| compound | case | method | result |
|---|---|---|---|
| BBr$_{3}$ + HI → BBr$_{2}$I + HBr (gas-phase protonolysis) | - | ωB97X-D3(BJ) | B–Br interatomic distance for the bond that reacts in the first reactant 1.89 angstrom; B–Br Mayer bond order in the first reactant (reacting bond) 1.38; B partial charge in the first reactant (Hirshfeld scheme) 0.09 e; H–I bond length (reacting bond, second reactant) 1.61 angstrom; Mayer bond order of the reacting H-I bond in the second reactant 0.99 |
| transition state for the insertion reaction BBr$_{3}$ + SiCl$_{2}$ → BBr$_{2}$SiBrCl$_{2}$ in the gas phase | singlet PES | ωB97X-D3(BJ) | interatomic distance R(B-Br) of the cleaving bond 1.93 angstrom; MBO(B–Br) for the breaking bond 1.24; length of the forming B–Si bond 2.81 angstrom; Mayer's bond order for the nascent boron-silicon bond 0.18; length of the forming Si–Br bond 3.04 angstrom; Mayer's bond order for the nascent silicon-bromine bond 0.18 |
| gaseous [BBr3]2 | - | PBE0-D3(BJ) | r(B-Br) between the central atom and the ligand 1.892 angstrom; IAO charge on the central B -0.06 e; central-atom B charge from Bader charge analysis 1.67 e; central atom–central atom distance 4.063 angstrom |
| gaseous BHBr2 | - | PBE0-D3(BJ) | r(B–Br) 1.89 angstrom; r(B–H) 1.19 angstrom |
| intermediate in the gas-phase exchange of ligands between MoBr$_{4}$ and BH$_{3}$ to give MoHBr$_{3}$ and BH$_{2}$Br | spin triplet, original bonds retained alongside the new ones | ωB97X-V | r_B–Br (bond formed during the reaction) 2.03 angstrom; B-Br MBO (bond formed on reaction) 0.95 |